Computed values

Calculations on the (100) surface of TaW (space group Cmmm) (6.5 Å film) with vdW-DF yield an electronic DOS in a window of about ±0.2 eV centered on the Fermi energy of 1.579 states/eV per atom. With r²SCAN, we obtain for a Ta₂Mo₃(010) slab (space group Fmmm) (film 4.6 angstroms in thickness) an electronic DOS in a window of about ±0.2 eV centered on the Fermi energy of 1.161 states/eV per atom. With optB88-vdW, we obtain for the (010) surface of TiNb2CN2 (space group Imm2) (4.3 Å film) an electronic DOS in a window of about ±0.2 eV centered on the Fermi energy of 0.606 states/eV per atom. Calculations on a (101̄0)-oriented film of palladium ditelluride (t ≈ 11 Å, outermost Te atoms replaced with Se) with GGA-PBEsol yield an electronic DOS in a window of about ±0.2 eV centered on the Fermi energy of 0.524 states/eV per atom. With GGA-PBE, we obtain for a Hf₅Te₄(001) slab (space group I4/m) (film 5.7 angstroms in thickness) an electronic DOS in a window of about ±0.2 eV centered on the Fermi energy of 0.792 states/eV per atom. Calculations on a TiPdSi₂(010) slab (space group P2₁/m) (film 5.3 angstroms in thickness) with PW91 yield an electronic DOS in a window of about ±0.2 eV centered on the Fermi energy of 0.639 states/eV per atom. Calculations on the (100) surface of Cu2Sb-type MnAlGe (space group P4/nmm) (3.8 Å film) with DFT-LDA yield an electronic DOS in a window of about ±0.2 eV centered on the Fermi energy of 0.875 states/eV per atom, a spin polarization near the Fermi level of -26.98 % and a maximum local spin moment of 2.743 Bohr magnetons. With GGA-PBE, we obtain for a (100)-oriented film of MoPt (~11 Å slab cut parallel to {0001} of the hexagonal parent structure, with Re occupying the outermost Mo sites) an electronic DOS in a window of about ±0.2 eV centered on the Fermi energy of 0.813 states/eV per atom.